First-principles data

At the DFT-r2SCAN level, the (21-1) facet of BaTi6O13 (barium hexatitanate) in #2 shows a surface formation energy of 0.87 J/m². At the DFT-HSE06 level, Na3NbO4 in P2/c shows a computed VBM–CBM gap of 5.56 eV. According to DFT-r2SCAN, N12Nb2Re5W in #150 (spin polarization neglected) has a ΔHf of -0.38 eV per atom. At the DFT-r2SCAN level, the (101) facet of RuV2 in #139 shows a WF of 3.70 eV. According to r²SCAN+U, MnO21P6Si2 in #14 (remark: the magnetic order is undecided) has a largest site-resolved magnetic moment of 2.55 Bohr magnetons, a magnetization of 0.11 T and a magnetic energy difference ΔE = E_other − EFM (lowest-energy other order) of 0.0 meV per magnetic atom. According to DFT-r2SCAN, the (0001) surface of Pt8Ag in P-31m has a WF of 5.73 eV. According to DFT-PBEsol, Cu3S2 in #166 has a volume of 15.1 Å^3/atom. At the r²SCAN+U+rVV10 level, MnP4O11 in Cmme shows a compression modulus of 36 GPa. At the DFT-HSE06 level, Be3Cl3PS2Si in #21 shows a computed VBM–CBM gap of 3.97 eV. According to DFT-r2SCAN, CoGaPt2 in #139 has a density of 15.44 g/cm³, an E_compound − E_competing phases of 0 meV/atom, a cohesive energy of 5.16 eV per atom and a density of states at the Fermi energy of 0.25 per eV per atom. According to r²SCAN+rVV10, CsRh6Te2 in #123 has a volume of 20.8 Å^3/atom. At the DFT-r2SCAN level, the (210) surface of Ba2HfZrO6 in Fm-3m shows a surface formation energy of 1.46 J/m². According to DFT-PBEsol, the (010) facet of CGeY3 in #62 has a surface formation energy of 1.18 J/m². According to r²SCAN+U, orthoferrite YFO has a total magnetic moment per atom of 0.00 Bohr magnetons per atom. At the DFT-r2SCAN level, As3Bi2O12Sb3 in #2 shows a ΔHf of -1.35 eV per atom. According to DFT-r2SCAN, the (101) facet of HgNa4Te2 in #123 has a surface formation energy of 0.20 J/m².